Calculated properties

Q: What does PET-OMat-S (machine-learned potential) give for Ga$_5$AgS$_4$Se$_4$ (space group #111)?
A: The C$_{44}$ is 15.65 GPa, the maximum zone-centre vibrational frequency of the computational cell is 337.0 cm-1, the Poisson's ratio (Hill) is 0.280, the isotropic aggregate V$_P$ is 3.403 km/s, the transverse wave speed c$_T$ in a polycrystalline solid is 1.881 km/s and the Debye temperature from elastic wave velocities is 215.2 K.

Task: estimate the HSE06 result for Cd6SnO8 (space group Fm-3m).
Answer: calculated E$_{gap}$ 1.44 eV

Task: estimate the r2SCAN result for Ag$_2$BeGeS$_4$ (space group #82) (strained +1.12% in shear between [110] and [001]).
Answer: calculated E$_{gap}$ 1.96 eV

Task: estimate the N12-SX result for Cd$_2$Zn$_2$SeTe$_3$ (space group #38).
Answer: calculated E$_{gap}$ 1.38 eV

Task: estimate the HSE06 result for Ir$_3$Ti$_2$Li (space group #123).
Answer: bulk modulus 217 GPa

Task: estimate the r²SCAN+D3(BJ) result for Zn$_4$Mg$_3$Te$_7$ (space group #160) (remark: doubtful: it includes the strain energy of another functional's geometry).
Answer: formation energy from the elements -0.73 eV atom⁻¹

Task: estimate the HSE06 result for CsCl-type CoSi (space group #221) ((001) biaxial strain, ε = -2.25%).
Answer: volume per atom 10.3 Å^3/atom

Q: What does r²SCAN+rVV10 give for Mo2SSe3 (space group P-3m1)?
A: The volume per atom is 20.0 Å^3/atom.